First-principles data

r2SCAN predicts that the (1̄12) twin plane in monoclinic ZrO₂ (remark: not checked against measurements; a lower structure may exist; may depend on the cell's size) has a grain boundary energy of 1.321 J/m² and an excess volume per area of 0.45 Å.

r2SCAN gives a vacancy of Ir in fcc Ir (Fm-3m) (remark: the same calculation in PBEsol missed its lab check) a relaxation volume of -5.3 Å³, a slope of the formation energy with tensile biaxial strain in the (111) plane of 186 meV/% and a slope of the formation energy with tensile strain under uniaxial stress along [100] of 55 meV/%.

rev-vdW-DF2 predicts that the elementary step NH₃* → NH₂* + H* on Si-terminated MoSi₂(101̄1) (hexagonal phase) (remark: this method missed its lab check) has an activation barrier from the adsorbed reactant of 0.89 eV and an energy of the transition state relative to the gas-phase reactant of -0.06 eV.

r2SCAN+rVV10 gives the reaction Mo(cht)(CO)3 → C10H7MoO3* + H* (by C-H scission; Mo(cht)(CO)3 = tricarbonyl(cycloheptatriene)molybdenum) at a full inhibitor layer of acetylacetone (enol) (bound by Hacac → C5H7O2* + ½ H2; 2.7 per nm²) on bare tungsten(110) (lateral cell area: 1.48 nm²) a Bader charge of the reacting W atom at the transition state of 0.22 e, a Bader charge of the reacting C atom at the transition state of -0.09 e and a Bader charge of the reacting H atom at the transition state of -0.31 e.

r2SCAN+rVV10 gives the removal of one surface atom as GeBr4(g) on initially unpassivated, dimerized germanium (100) in the buckled p(2×2) structure, after adsorbing 6.3 bromine atoms per nm² (lateral cell area of 1.28 nm²) (remark: not checked against measurements; an upper bound) a removal energy (at the easiest site found, with any ligands taken from the surface) of 5.20 eV.

HSE06 ΔSCF on r2SCAN+rVV10 geometries predicts that a C atom (bonded to H and 2 C; one of 2 alike) of intact adsorbed benzotriazole on bare Si(100), with buckled dimers (p(2×2)) (coverage 0.85 per nm²) (remark: its lab check passed, but had no case like this; less sure, as electrons probably drifted into a level that the hole pulls down) has a core-level C 1s binding energy (from the vacuum level of the adsorbate-free surface, calibrated to one measured line) of 290.23 eV.

scalar-relativistic r2SCAN predicts that an isolated In⁰–Os⁰ atom pair (lowest-lying electronic state obtained) has a highest occupied orbital energy (1.5 Å apart) of -4.37 eV, a highest occupied orbital energy (1.6 Å apart) of -4.52 eV, a highest occupied orbital energy (1.8 Å apart) of -4.38 eV, a highest occupied orbital energy (2 Å apart) of -3.90 eV, a highest occupied orbital energy (2.2 Å apart) of -4.51 eV and a highest occupied orbital energy (2.4 Å apart) of -4.63 eV.

optB88-vdW//rev-vdW-DF2 gives CH₂NH on the Ni/Si-terminated (111) surface of NiSi (remark: the same calculation in rev-vdW-DF2 missed its lab check) an adsorption energy (negative if bound) of -2.39 eV and a formation energy (against CH4(g), NH3(g) and H2(g)) of -0.05 eV.

B3LYP-D4/C-PCM gives the intermediate in the aqueous cleavage of the Si-N bond of Si(NH2)3-NHSiH3 (a cluster model of silicon nitride) by HCl (3 further explicit waters, etchant at 1 mol/L, its parts already together, associative path; at this point: adduct) a Si-N distance (bond to the leaving group) of 1.976 Å, a Si-Cl distance (new bond) of 2.414 Å and an angle between the new bond and the bond to the leaving group of 179 degrees.

r2SCAN+rVV10//rev-vdW-DF2 predicts that CH3CH2CHC adsorbed on Co/Si-terminated CoSi2(110) (remark: the same calculation in rev-vdW-DF2 missed its lab check) has a formation energy (against CH4(g) and H2(g)) of 3.85 eV.

LAK on r2SCAN geometries predicts that the 4H polytype of SiC (P6₃mc) with indium substituted for 2.08% of its silicon atoms (1.0×10²¹ dopants per cm³) (r2SCAN cell dimensions of the dopant-free crystal, periodic neutral dopants, h site 4-fold coordinated by C, local point group 3m, spin-orbit effects excluded) (remark: not checked against measurements; another form is close in energy, and other methods may prefer it) has a spectral weight kept by the unfolded band (at the Fermi surface) of 60 %, a share of the band on In (at the Fermi surface) of 8.6 % and a share of the band on the replaced atom before doping (at the Fermi surface) of 0.6 %.

CCSD(T)//ωB97X-D3(BJ) predicts that the gas-phase ion-pair dissociation e⁻ + CHCl → CH⁺ + Cl⁻ + e⁻ (remark: not checked against measurements; a ground state's spin is unsure; spin-contaminated) has a thermochemical threshold energy at 0 K of 11.01 eV.

PBEsol at r2SCAN's lattice predicts that the oxygen-gallium pair (Oᵢ–Ga_Zn) in monoclinic indium gallium zinc oxide (P2/m, No. 10) (C1-symmetry configuration with q = -1, row-wise Ga–Zn order) (remark: further local modes may be missing) has a mean distance from O to 2 Ga neighbours (for the defect's O) of 1.811 Å.

scalar-relativistic LDA gives an isolated Co⁰–Ag⁰ atom pair (lowest electronic state found, relative to the separated-atom limit) (remark: not checked against measurements) an interaction energy (2.2 Å apart) of -2.226 eV.

RPBE//r2SCAN+rVV10 gives the reaction 1/2 Br2(g) → Br(surface) on clean RuAl(110) surface after uptake of 1.0 Br atoms/nm² (lateral cell area of 1.00 nm²) (remark: r2SCAN+rVV10 missed its lab check; r2SCAN+rVV10's magnetism here may be an artefact) a mean reaction energy (from zero up to this coverage) of -1.72 eV.

r2SCAN gives N on O's site next to S on O's site in monoclinic HfO2 (P21/c) (charge -1, on the O site with 3 Hf at 2.04 to 2.14 Å and the O site with 4 Hf at 2.14 to 2.25 Å, atom: S with 5 Hf at 2.37 to 3.18 Å and 8 O at 2.67 to 3.01 Å, part of the defect) a Bader charge of S (ground state) of -1.12 e.

PBEsol predicts that hexagonal Ca-Pb compound Ca₅Pb₃ (P6₃/mcm, No. 193) (at the r2SCAN equilibrium geometry) has a mean Fermi velocity of 2.36 ×10⁵ m/s.

r2SCAN-D4//ωB97X-D3(BJ) predicts that the gas-phase dissociative ionization e⁻ + MoCpMe2 → MoMe2⁺ + Cp + 2 e⁻ (remark: not checked against measurements; a ground state's spin is unsure) has a thermochemical threshold energy at 0 K of 10.55 eV.

r2SCAN predicts that monoclinic (P21/c) Hf0.5Zr0.5O2 with Sm on 12.5% of the cation sites and compensating vacancies on 3.12% of the O sites (stress-free, one quasi-random Hf14Zr14Sm4O62 cell) (remark: not checked against measurements) has a mean optical permittivity of 4.60.

rev-vdW-DF2 predicts that Ni(PF₃)₄ adsorbed on δ-Ni₂Si(100) (b < a < c setting) with Ni termination (remark: some starts fell apart, so it may be short-lived) has a longest Ni-P bond length within the adsorbate of 2.12 Å and a longest F-P bond length within the adsorbate of 1.59 Å.

harmonic transition-state theory on rev-vdW-DF2 gives cyclo[CH₂CH₂CHCHCH](ad) → HCp(ad) + H(ad) on NbSi₂(101̄2) (Si-terminated) (remark: this method missed its lab check on barriers; the surface itself rearranges; the barrier may be far too high, as the path may not begin at the reactant's lowest pose) a log10 of the forward rate constant in s⁻¹ (200 °C) of 0.5, a log10 of the forward rate constant in s⁻¹ (300 °C) of 2.8, a log10 of the forward rate constant in s⁻¹ (400 °C) of 4.4 and a log10 of the backward rate constant in s⁻¹ (300 °C, per site at unit coverages) of 2.7.

HSE06 gives vacancy-compensated Co-doped Pca2₁ HfO₂, Co on 6.25% of cation sites and vacancies on 3.12% of O sites (mechanically free, single Hf₃₀Co₂O₆₂ SQS, monodomain, long axis as 1, polarization as 3, sign of P taken from the fluorite reference) (remark: not checked against measurements) a piezoelectric constant d33 of -1.1 pm/V, a piezoelectric constant d31 of -4.2 pm/V, a piezoelectric constant d32 of -2.0 pm/V, a piezoelectric constant d15 of -4.1 pm/V, a piezoelectric constant d24 of 4.9 pm/V and a piezoelectric constant d33,f of a clamped film (along c) of -2.74 pm/V.

r2SCAN predicts that Al substituting for W at the coincidence interface of tetragonal WSi2(110) with Ti-terminated TiN(111) (one solute atom per 0.71 nm², matched at 4:9 surface cells, rotated by 0.2°, TiN strained by 1.2% and 0.4%) (remark: not checked against measurements; an idealized interface, with no sites tried inside the TiN) has a segregation energy from a substitutional site in bulk WSi2 (negative if bound) (most stable site) of -2.48 eV.

ωB97X-D3(BJ) predicts that the reactant complex of the gas-phase reaction Ru(dmbd)(CO)2 + Si(NH2)(OSiH3)3 → RuH(NHSi(OSiH3)3)(dmbd)(CO)2 (singlet; second reactant: a molecular model of an amino group on oxide; surface modeled: silicon oxynitride; dmbd: 2,3-dimethylbutadiene) has an entropy at 298 K and 1 bar relative to the separated reactants of -232.3 J/(mol K) and a total Hirshfeld charge on the first reactant's atoms of -0.09 e.